bixbyite indium(III) oxide [Ia-3, no. 206], Sr_{In}, at the 8a Wyckoff position with 6 O nearest neighbours, average distance 2.18 Å
functional: HSE
remark: a charge may not be stable; a further charge may be stable; not checked against measurements
most positive stable charge state: 1 e

ordered Ga0.5Al0.5Sb [P-4m2, #115], Bi on the Al site, ordered phase of the alloy
functional: HSE
remark: a charge may not be stable
most positive stable charge state: 2 e

ordered Mg0.5Zn0.5O [Pmc2_1, no. 26], Cu_{Zn}, ordered alloy
functional: r²SCAN with HSE06 band edges
remark: this method missed its lab check
most positive stable charge state: 1 e
lower end of the stable charge-state range: -1 e

3R-molybdenum disulphide, Ag_{i}
functional: DD-RSH-CAM
remark: a lower state may be missing; this method missed its lab check
most positive stable charge state: 1 e
lower end of the stable charge-state range: 0.00 e